Crystal  Space group  Theory  Heat of formation [eV per atom]  experiment
monoclinic Y6N3SeS2  C2/m, No. 12  r2SCAN meta-GGA  -2.04  -
monoclinic Hf4SiTe5  C2/m, No. 12  r2SCAN+rVV10  -0.88  -
trigonal Sr3Ni2Cu2Sb4  P-3m1, No. 164  r2SCAN+rVV10  -0.63  -
Li4Sc3US8  R-3m  r2SCAN meta-GGA  -1.93  -
tetragonal HfZrCuZn  P4mm, No. 99  r2SCAN meta-GGA  -0.18  -
orthorhombic YScZn10  Pmmm, No. 47  r2SCAN meta-GGA  -0.30  -
trigonal Na2Sn2Ge2O7  P-3, No. 147  r2SCAN meta-GGA  -1.77  -
hexagonal BaTe  P63/mmc, No. 194  r2SCAN+rVV10  -2.03  BaTe (Fm-3m): formation enthalpy -269.6 kJ/mol
rhombohedral EuAl2As2O7  R32, No. 155  r2SCAN meta-GGA  -2.50  -
Li2SrThSe4  P2/m  r2SCAN+rVV10  -1.84  -
monoclinic RbCrP2Se5S2  C2, No. 5  r2SCAN+rVV10  -0.58  -
Ba2AuGa3  Fmmm  r2SCAN meta-GGA  -0.61  -
ScNiSb  P63/mmc  r2SCAN meta-GGA  -0.78  -
orthorhombic WMo2  Cmcm, No. 63  r2SCAN meta-GGA  0.00  -
monoclinic MgIn3Ga4  C2/m, No. 12  r2SCAN meta-GGA  0.04  -
VBr2  P-3m1  r2SCAN+U+rVV10  -1.21  formation enthalpy -347.5 kJ/mol, or -1.201 eV/atom (298 K)